Calculated properties

We ran r2SCAN on a Si dangling bond (backed by three Si, a centre of the Pb family) with added F near the interface of SiO$_2$/Si$_{0.75}$Ge$_{0.25}$(110) strained to Si (Si$_{0.75}$Ge$_{0.25}$ side of interface 1, d = 1.0 Å) (remark: one site in one model; shallow levels aren't counted; a lower structure may be missing) and found that its charge state stable throughout the band gap of Si$_{0.75}$Ge$_{0.25}$ is 0.00 e.

When the Si_DB–Br complex (Si back-bonded to Ge, O and Si) close to the interface of the HfO$_2$/SiO$_2$ bilayer with Si$_{0.75}$Ge$_{0.25}$(001) fully strained to Si (0.6 Å into the Si$_{0.75}$Ge$_{0.25}$ from interface 1, its upper (001) face against SiO$_2$) is calculated with HISS (remark: one site in one model; shallow levels aren't counted; a lower structure may be missing), the charge state stable throughout the band gap of Si$_{0.75}$Ge$_{0.25}$ is 0.00 e.